First-principles data

| formula | space group | method | magnitude of C<sub>Q</sub>(V) [MHz] | highest V NQR frequency [MHz] | electric field gradient (EFG) V<sub>zz</sub> at copper nuclei [×10²¹ V/m²] | η of the EFG at Cu | magnitude of C<sub>Q</sub>(Cu) [MHz] | highest Cu NQR frequency [MHz] |
|---|---|---|---|---|---|---|---|---|
| tetragonal Al<sub>2</sub>Cu<sub>4</sub>VTi | P4/mmm | r2SCAN meta-GGA | 1.44 | 0.275 | 1.24 | 0.45 | 6.61 | 3.41 |